DFT results

[r²SCAN] a-InGaZnO4 obtained at a quenching rate of 270 K ps⁻¹, Ga atom (neighbours O at 1.81, 1.83, 1.89 and 1.93 Å; H at 2.04 Å; nearest metal Zn at 3.13 Å; 2.04 Å from the defect) at interstitial H (charge 0; as H on metal; nearest metals Zn at 1.8 Å, Ga at 2.0 Å, Zn at 2.7 Å, In at 3.1 Å and Ga at 3.1 Å) (remark: a learned potential made the glass; the structure isn't a minimum in HSE06; this form is never the stable one in HSE06): Ns↑ − Ns↓ in the atom's PAW sphere = -0.008 electrons, on-site p spin magnetisation within the PAW radius = -0.004 electrons, atomic d spin population ρd within the PAW radius = 0.012 electrons
[RPBE//r2SCAN+rVV10] HF/m-HfO2(-111) at a coverage of 10.7 HF per nm², starting from the clean surface, 1.31 nm² supercell (remark: a rebuilt layer, which a real surface needn't reach): vacuum level shift relative to the unmodified surface, referenced to the electrostatic potential deep in the slab = 0.55 eV
[rev-vdW-DF2] CH3CH(CH3)OH(ads) → CH3C(CH3)OH(ads) + H(ads) on the Ru(0001) surface (remark: not checked against measurements): reaction energy for separately adsorbed reactants and products = -0.14 eV
[r2SCAN+rVV10] a-SiO2 with a surface OH coverage of 4.1 per nm², (cyclopentadienyl)tris(dimethylamido)hafnium adsorbed on a full inhibitor layer of trimethoxy(propyl)silane (bound by Si(nPr)(OMe)3 + H* → SiC5H13O2* + CH4O; 2.8 per nm²), less one molecule per cell,, surface cell area 1.45 nm² (remark: not checked against measurements; one patch of a glass that a learned potential made; the adsorbed precursor has a lower state, perhaps behind a barrier; the slab has a lower form): adsorption energy for molecular (undissociated) adsorption, negative if favourable = -0.93 eV
[r2SCAN on r2SCAN+rVV10 geometries] a free-standing (11-20) film of 3 cation layers cut from α (corundum, R-3c) Al2O3, indexed on a 4.8 × 4.8 × 13.0 Å cell, bare (remark: not checked against measurements; it may have no barrier to the lower form; only metastable): surface energy γ (mean of both faces) = 2.26 J/m2, energy relative to the bulk α (corundum, R-3c) phase = 834.6 meV per cation, absolute vacuum-level difference between the two surfaces = 0.00 eV
[r2SCAN+rVV10] W(110) (clean surface), reaction Mo(CO)6 → Mo(CO)5* + CO* at a full inhibitor layer of trimethylamine (bound by NMe3 → C3H8N* + ½ H2; 3.4 per nm²), surface cell area 1.48 nm² (remark: not checked against measurements; other bonds change too; the inhibitors move aside, over an unknown barrier): ΔE_rxn (separated reactants → adsorbed products) = -4.46 eV
[r²SCAN] Si [Fd-3m, No. 227], Pt on Si's site at the 90° Shockley partial, Burgers vector 1/6⟨112⟩, line along ⟨110⟩, glide plane (111), core structure: glide set, with the double-period reconstruction, one defect per 15.4 Å of line (remark: this method missed its lab check): dislocation binding energy for a Fermi level 0.07 eV above the valence band maximum, positive if attractive = 0.91 eV, dislocation binding energy for a Fermi level 0.59 eV above the valence band maximum, positive if attractive = 1.09 eV
[r2SCAN molecular dynamics] initially bare Cu(111), after adding 9.1 Cl per nm², one impact of a neutral 25 eV Ar atom, incident along the normal, on a line that passes 0.30 Å from Cu 0.5 Å below the top and 1.30 Å from Cu 2.5 Å below the top, slab at 0 K, depths below the host's highest atom, negative above it (remark: one trajectory, not a mean): slab kinetic energy at 40.9 fs = 16.23 eV, slab kinetic energy at 58.3 fs = 14.59 eV, slab kinetic energy at 76 fs = 12.00 eV, slab kinetic energy at 92.5 fs = 10.82 eV, slab kinetic energy at 108.9 fs = 9.41 eV, slab kinetic energy at 125.1 fs = 7.42 eV
[scalar-relativistic r2SCAN] single gas-phase pair of neutral Tc and Hf atoms, Φ = V/VC, with VC the bare-nucleus Coulomb repulsion, lowest electronic state found (remark: not checked against measurements; r2SCAN's free Tc atom has a configuration that isn't the lowest in CCSD(T); lacks spin-orbit coupling, which matters here): screening function at an interatomic distance of 1.8 Å = -8.86e-05, screening function at an interatomic distance of 2 Å = -0.000183
[rev-vdW-DF2] CH3C(CH2)OH adsorbate on Mo(110): shortest C–Mo bond length between adsorbate and surface = 2.18 Å, shortest H–Mo bond length between adsorbate and surface = 2.06 Å, shortest O–Mo bond length between adsorbate and surface = 2.27 Å, d(C–H) in the adsorbate = 1.15 Å, length of the longest C-C bond within the adsorbed species = 1.51 Å, d(C–O) in the adsorbate = 1.48 Å